Simulation summary

Formula; Symmetry; System; Functional; Result
(11-20)-oriented YInP2 surface; R-3m; slab thickness = 4.0 Å; PBE; electron affinity 3.67 eV
In2Sb2Se3Te3; Cm; 2D sheet, number of layers: 1; PBE+D3(BJ); cleavage energy 0.42 J/m²